Formula & Symmetry & System & Method & Remark & Result \\
\hline
Ti2In2N & R-3m, no. 166 & - & r²SCAN & - & lattice parameter a 3.128 angstrom; c 29.10 angstrom \\
β-Al2TiO5 & Cmcm & Fe substituting for Al, 1 in 12 & r²SCAN & - & lattice parameter a 3.603 angstrom; length of lattice vector b 9.391 angstrom; c 9.698 angstrom; mean dopant–neighbour distance over the 6 closest atoms 2.008 angstrom; volumetric strain based on volume per atom 1.064 % \\
Co2NiAl3 & P4/mmm, no. 123 & - & r²SCAN & - & lattice parameter a 2.829 angstrom; c 8.566 angstrom; ρ 6.238 g cm⁻³; mean NN distance 2.452 angstrom; shortest nearest-neighbor distance 2.447 angstrom \\
CdSiP2 & I-42d, no. 122 & Na_Cd center, site fraction 1/8 & r²SCAN & - & lattice parameter a 5.738 angstrom; c 10.41 angstrom; mean dopant–neighbour distance over the 4 closest atoms 2.667 angstrom; volumetric strain based on volume per atom 0.851 % \\
MoNi2 & P6/mmm & - & r²SCAN & - & lattice parameter a 4.069 angstrom; c 2.507 angstrom; ρ 9.853 g cm⁻³; mean NN distance 2.402 angstrom; shortest nearest-neighbor distance 2.349 angstrom \\
Ti2Ni & Fd-3m, no. 227 & Pd_Ni center, site fraction 1/8 & r²SCAN & - & lattice parameter a 11.30 angstrom; mean dopant–neighbour distance over the 12 closest atoms 2.756 angstrom; volumetric strain based on volume per atom 1.671 % \\
Y8Ge5S & I-4, no. 82 & - & r²SCAN & - & lattice parameter a 8.738 angstrom; c 8.855 angstrom \\
SbAsTe3 & Pnma, no. 62 & - & r2SCAN+D3(BJ) & - & lattice parameter a 10.24 angstrom; length of lattice vector b 4.131 angstrom; c 14.88 angstrom \\
PtZn3 & I4/mmm, no. 139 & - & r²SCAN & - & lattice parameter a 3.740 angstrom; c 7.970 angstrom; ρ 11.65 g cm⁻³; mean NN distance 2.645 angstrom; shortest nearest-neighbor distance 2.645 angstrom \\
ZrPd3 & I4/mmm, no. 139 & - & r²SCAN & - & lattice parameter a 4.001 angstrom; c 8.076 angstrom; ρ 10.55 g cm⁻³; mean NN distance 2.829 angstrom; shortest nearest-neighbor distance 2.829 angstrom \\
W3ReS4Se4 & Pmm2, no. 25 & - & r2SCAN+rVV10 & - & lattice parameter a 3.256 angstrom; length of lattice vector b 12.72 angstrom; c 5.617 angstrom \\
ordered MoSSe0.75Te0.25 & P1, no. 1 & - & r2SCAN+D3(BJ) & - & lattice parameter a 3.265 angstrom; length of lattice vector b 5.649 angstrom; c 13.39 angstrom \\
MnAlF5 & Cmcm, no. 63 & Cu_Mn center, site fraction 1/6 & r²SCAN & - & lattice parameter a 3.581 angstrom; length of lattice vector b 9.819 angstrom; c 9.467 angstrom; mean dopant–neighbour distance over the 6 closest atoms 2.092 angstrom; volumetric strain based on volume per atom -1.180 % \\
NiGe2 & Fm-3m, no. 225 & - & r²SCAN & - & lattice parameter a 5.679 angstrom \\
monoclinic HfO2 & P21/c & Br substituting for O (3-fold site), 1 in 16 & HSE & - & lattice parameter a 5.239 angstrom; length of lattice vector b 5.303 angstrom; c 5.333 angstrom; mean dopant–neighbour distance over the 3 closest atoms 2.554 angstrom; volumetric strain based on volume per atom 4.709 % \\
Rb2N3I & P4/mbm & Se substituting for N (5-fold site), 1 in 12 & HSE & - & lattice parameter a 6.489 angstrom; c 8.271 angstrom; mean shortest interatomic distance from the doping site 1.771 angstrom; volumetric strain based on volume per atom 5.950 % \\
Pd3AgZn & C2/m, no. 12 & - & r²SCAN & - & lattice parameter a 14.82 angstrom; length of lattice vector b 2.889 angstrom; c 7.233 angstrom; ρ 10.90 g cm⁻³; mean NN distance 2.623 angstrom; interaxial angle β in the conventional cell 104.2 degrees \\
PdV2S2Se4 & C2/m, no. 12 & - & rVV10 & - & lattice parameter a 12.30 angstrom; length of lattice vector b 3.196 angstrom; c 10.01 angstrom \\
In5AlSb6 & P-4m2, no. 115 & - & r²SCAN & - & lattice parameter a 4.589 angstrom; c 19.46 angstrom \\
Y6CuBi2 & P31m, no. 157 & In_Bi center, site fraction 1/6 & r²SCAN & - & lattice parameter a 8.394 angstrom; c 4.192 angstrom; mean dopant–neighbour distance over the 9 closest atoms 3.255 angstrom; volumetric strain based on volume per atom -0.185 % \\
monoclinic YNbO4 & - & Gd_Y center, site fraction 1/4 & GGA-PBEsol & - & lattice parameter a 7.014 angstrom; length of lattice vector b 10.94 angstrom; c 5.064 angstrom; mean dopant–neighbour distance over the 8 closest atoms 2.367 angstrom; volumetric strain based on volume per atom 0.732 % \\
MoPt5 & P-62m & - & r²SCAN & - & lattice parameter a 4.809 angstrom; c 4.570 angstrom \\
Ta3Ni & Pm-3n, no. 223 & Fe_Ni center, site fraction 1/8 & r²SCAN & - & lattice parameter a 5.062 angstrom; mean dopant–neighbour distance over the 12 closest atoms 2.813 angstrom; volumetric strain based on volume per atom -0.123 % \\
Mo2C & - & (11-20)-oriented slab, ca. 10 Å thick & GGA-PBEsol & - & lattice parameter a 5.090 angstrom; length of lattice vector b 5.132 angstrom; mean NN distance 2.062 angstrom; geometric thickness (center to center of the outermost atoms) 8.938 angstrom \\
Ca6NiAs2 & P-62m & - & r²SCAN & - & lattice parameter a 7.904 angstrom; c 4.414 angstrom; ρ 3.122 g cm⁻³; mean NN distance 3.073 angstrom; shortest nearest-neighbor distance 2.977 angstrom \\
Ca2AuCuP2 & P-6m2, no. 187 & Hg_Au center, site fraction 1/4 & GGA-PBEsol & - & lattice parameter a 4.121 angstrom; c 7.934 angstrom; mean dopant–neighbour distance over the 3 closest atoms 2.436 angstrom; volumetric strain based on volume per atom 1.391 % \\
GeSiCSn & Cm & Ga substituting for Si (site 3 of 3), 8.33% Ga & r²SCAN & - & lattice parameter a 18.81 angstrom; length of lattice vector b 3.729 angstrom; c 6.511 angstrom; mean dopant–neighbour distance over the 2 closest atoms 2.036 angstrom; volumetric strain based on volume per atom 0.443 % \\
KBa3Ru2O9 & P-3m1, no. 164 & P_O center (5-fold site), site fraction 1/18 & r²SCAN & not the ground state & lattice parameter a 5.892 angstrom; c 8.193 angstrom; mean shortest interatomic distance from the doping site 2.121 angstrom; volumetric strain based on volume per atom 5.559 % \\
H4MnO2Br2 & C2/m, no. 12 & - & GGA-PBEsol & not the ground state & lattice parameter a 7.852 angstrom; length of lattice vector b 8.760 angstrom; c 3.859 angstrom \\
Rb2PtTe2 & C2/m, no. 12 & Fe_Pt center, site fraction 1/7 & r²SCAN & - & lattice parameter a 9.123 angstrom; length of lattice vector b 10.76 angstrom; c 4.015 angstrom \\
LaTiNO2 & I212121 & Cl substituting for O (5-fold site), 12.5% Cl & r²SCAN & - & lattice parameter a 5.661 angstrom; length of lattice vector b 5.706 angstrom; c 8.123 angstrom; mean dopant–neighbour distance over the 2 closest atoms 2.343 angstrom; volumetric strain based on volume per atom 6.577 % \\
RuAl2 & I4/mmm, no. 139 & Pd_Al center, 25% Pd doping & r²SCAN & - & lattice parameter a 2.994 angstrom; c 9.372 angstrom; mean dopant–neighbour distance over the 14 closest atoms 2.835 angstrom; volumetric strain based on volume per atom 2.173 % \\